Simulation summary

rev-vdW-DF2 predicts that the reaction Si₂H₆* → SiH₃SiH₂* + H* on Si-terminated MnP-type RhSi(011) (axes b < a < c) precovered with 12.6 Si per nm² (slab area 1.58 × 10⁻¹⁴ cm² per cell) (remark: the search may have missed a lower arrangement of the layer) has a TS Si···H distance (bond cleavage) of 1.68 angstrom, a magnitude of the imaginary frequency at the transition state in the rigid-slab approximation of 222 cm^-1, a transition-state net Bader charge of the adsorbate of -0.20 e and a ΔZPE‡ (forward) of -0.07 eV.
rev-vdW-DF2 predicts that the reaction SiH4* → SiH3* + H* on Si-terminated PtSi(011) (axes b < a < c) precovered with 3.8 CH2CHCH2 per nm² (slab area 1.58 × 10⁻¹⁴ cm² per cell) (remark: the barrier may be too low, as DFT didn't follow the whole path) has a TS Si···H distance (bond cleavage) of 1.67 angstrom, a magnitude of the imaginary frequency at the transition state in the rigid-slab approximation of 65 cm^-1, a transition-state net Bader charge of the adsorbate of 0.09 e and a ΔZPE‡ (forward) of 0.01 eV.
rev-vdW-DF2 gives hydrogen transfer to the surface (Si₃H₈* → SiH₃SiHSiH₃* + H*) on Si-terminated C54-TiSi₂(111) with an initial Br adatom density of 8.8 nm⁻² (slab area 1.36 × 10⁻¹⁴ cm² per cell) (remark: the layer has a lower arrangement that the search missed; the surface itself rearranges; counts from the reactant's rearranged layer; the top may be too high, as its layer is in a higher form than the reactant's; the search may have missed a lower arrangement of the layer; may include a further rebuilding of the surface; the layer is metastable) a TS Si···H distance (bond cleavage) of 2.03 angstrom, a magnitude of the imaginary frequency at the transition state in the rigid-slab approximation of 826 cm^-1, a transition-state net Bader charge of the adsorbate of -0.29 e and a ΔZPE‡ (forward) of -0.06 eV.
rev-vdW-DF2 gives Si₂H₆* dissociation into SiH₃SiH₂* and H* on Si-terminated TaSi₂(10-12) with 6.5 preadsorbed I atoms per nm² (slab area 1.53 × 10⁻¹⁴ cm² per cell) (remark: the surface itself rearranges; the layer rearranges into a higher form than its reference, and a lower one may exist; the search may have missed a lower arrangement of the layer) a TS Si···H distance (bond cleavage) of 1.94 angstrom, a magnitude of the imaginary frequency at the transition state in the rigid-slab approximation of 177 cm^-1, a transition-state net Bader charge of the adsorbate of -0.56 e and a ΔZPE‡ (forward) of -0.06 eV.
rev-vdW-DF2 predicts that Si₃H₈* → SiH₃SiHSiH₃* + H* on the Ni-terminated (100) surface of δ-Ni₂Si (b < a < c setting) with 5.7 CO/nm² preadsorbed (slab area 1.05 × 10⁻¹⁴ cm² per cell) has a TS Si···H distance (bond cleavage) of 1.74 angstrom, a magnitude of the imaginary frequency at the transition state in the rigid-slab approximation of 97 cm^-1, a transition-state net Bader charge of the adsorbate of 0.14 e and a ΔZPE‡ (forward) of -0.02 eV.
rev-vdW-DF2 gives the reaction SiH4* + F* → SiH3* + HF* on Mo(321) precovered with 10.8 F per nm² (1.11 nm² cell) (remark: the layer rearranges into a higher form than its reference, and a lower one may exist) a TS Si···H distance (bond cleavage) of 2.11 angstrom, a length of the forming H-F bond in the transition state of 1.26 angstrom, a magnitude of the imaginary frequency at the transition state in the rigid-slab approximation of 1153 cm^-1, a transition-state net Bader charge of the adsorbate of -0.52 e and a ΔZPE‡ (forward) of -0.09 eV.
rev-vdW-DF2 predicts that the elementary step SiHF₃* → SiF₃* + H* at the Co/Si-terminated (110) surface of CoSi₂ (remark: it probably has a faster way to split) has a TS Si···H distance (bond cleavage) of 1.60 angstrom, a magnitude of the imaginary frequency at the transition state in the rigid-slab approximation of 183 cm^-1, a transition-state net Bader charge of the adsorbate of -0.26 e and a ΔZPE‡ (forward) of -0.09 eV.
rev-vdW-DF2 predicts that the splitting of surface-bound SiH₃CH₃ into surface-bound SiH₂CH₃ and H on the Ni/Si-terminated (111) face of NiSi already carrying 5.2 CH₃ adsorbates per square nanometer (slab area 1.16 × 10⁻¹⁴ cm² per cell) (remark: DFT didn't follow the whole path) has a TS Si···H distance (bond cleavage) of 1.66 angstrom, a magnitude of the imaginary frequency at the transition state in the rigid-slab approximation of 48 cm^-1, a transition-state net Bader charge of the adsorbate of 0.04 e and a ΔZPE‡ (forward) of -0.01 eV.
rev-vdW-DF2 predicts that the reaction SiH4* + I* → SiH3* + HI* on Si-terminated NbSi2(10-12) precovered with 5.2 I per nm² (1.53 nm² cell) (remark: the barrier may be too high, as the path starts above the reactants' lowest state; the layer rearranges into a higher form than its reference, and a lower one may exist) has a TS Si···H distance (bond cleavage) of 2.32 angstrom, a length of the forming H-I bond in the transition state of 1.74 angstrom, a magnitude of the imaginary frequency at the transition state in the rigid-slab approximation of 144 cm^-1, a transition-state net Bader charge of the adsorbate of -0.39 e and a ΔZPE‡ (forward) of -0.04 eV.
rev-vdW-DF2 gives the reaction SiH2I2* → SiHI2* + H* on Si-terminated tetragonal WSi2(112) precovered with 4.0 N(CH3)2 per nm² (1.24 nm² cell) (remark: the barrier may be too low, as DFT didn't follow the whole path) a TS Si···H distance (bond cleavage) of 2.07 angstrom, a magnitude of the imaginary frequency at the transition state in the rigid-slab approximation of 283 cm^-1, a transition-state net Bader charge of the adsorbate of -0.56 e and a ΔZPE‡ (forward) of -0.13 eV.
rev-vdW-DF2 predicts that Si₃H₈* → SiH₃SiHSiH₃* + H* on Co/Si-terminated CoSi(100) with 3.2 Me-amd per nm² (1.56 nm² cell, Me-amd: N,N'-dimethylacetamidinate) (remark: the layer has a lower arrangement that the search missed; the barrier may be far too high, as the path may not begin at the reactant's lowest pose) has a TS Si···H distance (bond cleavage) of 2.65 angstrom, a magnitude of the imaginary frequency at the transition state in the rigid-slab approximation of 455 cm^-1, a transition-state net Bader charge of the adsorbate of -0.41 e and a ΔZPE‡ (forward) of -0.04 eV.